Computed values

barium strontium gold germanide BaSrAuGe (R3m, #160); HSE06; calculated bandgap energy 0.00 eV